Computed values

We ran r2SCANh on Zn2ScTi2TaO10 [Pbcm] and found that its average volume per atom is 12 Å³ per atom.